AgInB2C2 (space group P-3m1), at 3 GPa / GGA-PBEsol / unit-cell parameter a: 2.800 angstrom / lattice constant c: 9.452 angstrom / crystallographic density D$_x$: 6.945 g/cc / average nearest-neighbor distance: 1.986 angstrom / mean Ag-site bond distance (CN = 18): 2.707 angstrom